Simulation summary

At the r2SCAN level, rhenium at the Σ13 (510)[001] symmetric tilt boundary of body-centered cubic Mo (1 solute atom per 0.76 nm²) (remark: this method missed its lab check) shows a segregation energy from a substitutional site in bulk Mo (negative if bound) (most stable site) of -0.29 eV.